Simulation summary

When a neutral selenium vacancy defect (Vac_Se) (site 2 of 5) in Hg₂Zn₃Se₅ (Cm, monoclinic) (30-atom supercell) is calculated with DFT-HSE06, the average displacement of first-nearest-neighbor atoms away from the defect site is -0.379 Å and the maximum displacement of a host atom from its unrelaxed position is 0.647 Å. When a neutral tin vacancy defect (Vac_Sn) in La₃PdSn₃Ge₂ (P31m, trigonal) (27-atom supercell) is calculated with DFT-r2SCAN, the average displacement of first-nearest-neighbor atoms away from the defect site is -0.005 Å and the maximum displacement of a host atom from its unrelaxed position is 0.521 Å. When a neutral manganese-on-zirconium antisite defect (Mn_Zr) in MnV₂ZrO₆ (R3, rhombohedral) (40-atom supercell) is calculated with DFT-r2SCAN, the average displacement of first-nearest-neighbor atoms away from the defect site is 0.059 Å and the maximum displacement of a host atom from its unrelaxed position is 0.141 Å. We ran DFT-r2SCAN on a neutral aluminum vacancy defect (Vac_Al) (12-fold site) in ZrCu₄Al₈ (Immm, orthorhombic) (26-atom supercell) and found that its average displacement of first-nearest-neighbor atoms away from the defect site is -0.079 Å and its maximum displacement of a host atom from its unrelaxed position is 0.404 Å. When a neutral vanadium-on-cobalt antisite defect in VCo₂Ga₃ (P4/mmm, tetragonal) (24-atom supercell) is calculated with DFT-r2SCAN (remark: doubtful), the average displacement of first-nearest-neighbor atoms away from the defect site is 0.061 Å and the maximum displacement of a host atom from its unrelaxed position is 0.070 Å. We ran DFT-r2SCAN on a neutral cadmium vacancy defect (Vac_Cd) (site 4 of 4) in Cd₄SnS₃Te₂ (Cm, monoclinic) (30-atom supercell) and found that its average displacement of first-nearest-neighbor atoms away from the defect site is 0.130 Å and its maximum displacement of a host atom from its unrelaxed position is 0.310 Å. We ran DFT-r2SCAN on a neutral aluminum-on-yttrium antisite defect (Al_Y) in YPdGa₂Al₄ (P4/mmm, tetragonal) (32-atom supercell) and found that its average displacement of first-nearest-neighbor atoms away from the defect site is -0.021 Å and its maximum displacement of a host atom from its unrelaxed position is 0.050 Å. We ran DFT-r2SCAN on a neutral indium vacancy defect (Vac_In) (site 1 of 2) in MgTiCu₄In₂ (P4/mmm, tetragonal) (32-atom supercell) and found that its average displacement of first-nearest-neighbor atoms away from the defect site is -0.344 Å and its maximum displacement of a host atom from its unrelaxed position is 0.344 Å. We ran DFT-r2SCAN on a neutral barium vacancy defect (Vac_Ba) in BaPd₃Ga₂ (P6/mmm, hexagonal) (36-atom supercell) and found that its average displacement of first-nearest-neighbor atoms away from the defect site is -0.029 Å and its maximum displacement of a host atom from its unrelaxed position is 0.532 Å. We ran r²SCAN+rVV10 on a neutral sulfur vacancy defect (Vac_S) (site 2 of 4) in PbSn₃S₄ (Pm, monoclinic) (32-atom supercell) and found that its average displacement of first-nearest-neighbor atoms away from the defect site is -0.283 Å and its maximum displacement of a host atom from its unrelaxed position is 0.345 Å. When a neutral arsenic-on-selenium antisite defect (As_Se) (site 1 of 2) in Y₄SbAsSe₂ (P2/m, monoclinic) (32-atom supercell) is calculated with DFT-r2SCAN, the average displacement of first-nearest-neighbor atoms away from the defect site is -0.079 Å and the maximum displacement of a host atom from its unrelaxed position is 0.090 Å. We ran DFT-r2SCAN on a neutral zinc vacancy defect (Vac_Zn) in CdZn₂SeTe₂ (I-4m2, tetragonal) (30-atom supercell) and found that its average displacement of first-nearest-neighbor atoms away from the defect site is -0.082 Å and its maximum displacement of a host atom from its unrelaxed position is 0.229 Å.